Calculated properties

Q: What does r2SCAN+rVV10 give for one Cl2 molecule in amorphous SiO2 (at one cell's bottleneck, in a ring of 8 Si and 8 O atoms, centred 2.08 Å from the nearest atom of the undisturbed glass, closest contact Cl to O 2.78 Å) (remark: not checked against measurements; a learned potential made the glass)?
A: The percolation barrier for permeation through the glass, measured from the free gas is 1.17 eV, the diffusion activation energy ED (maximum along the most favourable pathway through the glass, measured from the most stable site) is 1.62 eV and the zero-point energy (ZPE) correction to the energy barrier for permeation is 0.04 eV.